Calculated properties

Task: estimate the r2SCAN+rVV10 result for Ba2P2Se6 [P21/c].
Answer: mean electron mass 1.10 electron masses

Task: estimate the r2SCAN+rVV10 result for ordered Hg0.75Zn0.25S [P-43m].
Answer: mean electron mass 0.07 electron masses

Q: What does r2SCAN+rVV10 give for Tl3SeBr [C2/m]?
A: The mean electron mass is 0.45 electron masses.

Q: What does DFT-r2SCAN give for Tl2Ti4O9 [C2/m]?
A: The mean electron mass is 2.90 electron masses.

Q: What does DFT-r2SCAN give for Nb3ScBi6O18 [P1]?
A: The mean electron mass is 1.30 electron masses.

Task: estimate the DFT-r2SCAN result for Cs(H3PO4)(H2PO4) [P21/c].
Answer: mean electron mass 0.51 electron masses

Q: What does r2SCAN+rVV10 give for CuSrPS4 [I-4]?
A: The mean electron mass is 2.40 electron masses.

Task: estimate the r2SCAN+rVV10 result for alpha-Ti(HPO4)2·H2O.
Answer: mean electron mass 6.90 electron masses

Task: estimate the r2SCAN+rVV10 result for ordered Rb0.5Na0.5AgCl2 [I222].
Answer: mean electron mass 0.58 electron masses

Q: What does DFT-r2SCAN give for CuSbBO5 [C2/c]?
A: The mean electron mass is 14.00 electron masses.

Task: estimate the r2SCAN+U result for FeInB2O6 [R-3].
Answer: mean electron mass 22.00 electron masses

Task: estimate the r2SCAN+U result for Sn3MnBa4O12 [Im-3m].
Answer: mean electron mass 1.20 electron masses

Q: What does r2SCAN+rVV10 give for ordered Sn0.5Ge0.5Te [Pnma]?
A: The mean electron mass is 0.37 electron masses.

Task: estimate the r2SCAN+U result for TlCaUCl6 [P-31c].
Answer: mean electron mass 3.80 electron masses

Q: What does r2SCAN+rVV10 give for SrK6Cl8 [Fm-3m]?
A: The mean electron mass is 0.47 electron masses.

Q: What does r2SCAN+rVV10 give for CdCu3Cl8 [C2/m]?
A: The mean electron mass is 3.30 electron masses.